DFT results

According to r²SCAN+rVV10, the reaction GeH4(g) → GeH3* + H* (dissociative adsorption) at the two atoms of one dimer (bare Ge and bare Ge) on otherwise chlorine-terminated Ge(001) 2x1 surface (2.56 nm² supercell) has a Ge-Ge distance at the transition state (a bond that the reaction forms) of 3.07 Å, a H-Ge distance at the transition state (a bond that the reaction forms) of 1.68 Å, a Ge-H distance at the transition state (a bond that the reaction breaks) of 2.05 Å and a lower bound on the transition state's imaginary frequency of 546 cm-1. According to r²SCAN+rVV10, the reaction GeH4(g) → GeH3* + H* (dissociative adsorption; GeH3 goes to the Ge atom and H to the Si atom) at neighbouring atoms of two dimers in one row (bare Si and bare Ge) on clean Si(001)-2x1 (2.36 nm² supercell) has a Ge-Ge distance at the transition state (a bond that the reaction forms) of 3.01 Å, a H-Si distance at the transition state (a bond that the reaction forms) of 1.68 Å, a Ge-H distance at the transition state (a bond that the reaction breaks) of 1.81 Å and a lower bound on the transition state's imaginary frequency of 222 cm-1.